DFT results

Crystal & Space group & Case & Method & Remark & Ionisation energy [eV] & observed \\
\hline
AlGaBAs3 & Imm2, No. 44 & (100) slab, 9.4 Å thick layer & HSE06 & - & 5.07 & - \\
BeHgMgS3 & P3m1, No. 156 & (11-20) slab, 7.7 Å thick layer & r²SCAN & - & 6.04 & - \\
Ga2Ge2O7 & P2_1/c, No. 14 & (010) slab, 9.7 Å thick layer & r2SCAN+D3(BJ)-ATM & - & 8.15 & - \\
CdRb2SbH & P2_1/m, No. 11 & (010) slab, 7.1 Å thick layer & PBEsol & - & 2.90 & - \\
AlNaSe2 & C2/m, No. 12 & (001) slab, 5.6 Å thick layer & HSE06 & - & 6.76 & - \\
potassium tantalate (KTaO3) & C2/c, No. 15 & (010) slab, 10.6 Å thick layer & HSE06 & - & 6.94 & - \\
Cd3S2Se & Fdd2, No. 43 & (010) slab, 18.8 Å thick layer & r2SCAN+D3(BJ) & - & 6.13 & - \\
gallium phosphide (GaP) & P4_2/mnm, No. 136 & (100) slab, 13.3 Å thick layer & r²SCAN & - & 5.61 & GaP (F-43m): ionisation energy = 5.65 eV ((100) face, cleaned and annealed surface, UV photoemission) \\
lithium orthoantimonate (Li3SbO4) & P2/c, No. 13 & (110) slab, 7.6 Å thick layer & r²SCAN & - & 4.74 & - \\
aluminum phosphide (AlP) & P4_2/mnm, No. 136 & (001) slab, 7.8 Å thick layer & TASK & - & 6.08 & - \\
Mo2S2SeTe & - & ultrathin sheet & rev-vdW-DF2 & doubtful & 5.32 & - \\
Li4SeO5 & C2/c & (001) surface, 15.5 Å film & HSE06 & - & 6.63 & - \\
barium metavanadate (BaV2O6) & C2/m, No. 12 & (010) slab, 7.5 Å thick layer & PBEsol & - & 6.72 & - \\
Bi2Te3 & - & neutral Bi vacancy (5-fold site) in a sheet, 30-atom cell & r²SCAN & - & 4.75 & - \\
indium(III) chloride (InCl3) & - & ultrathin sheet & PBEsol & - & 8.14 & - \\
BiSb3Se4Te2 & Cm, No. 8 & ultrathin sheet, 1-layer & r2SCAN+rVV10 & - & 5.77 & - \\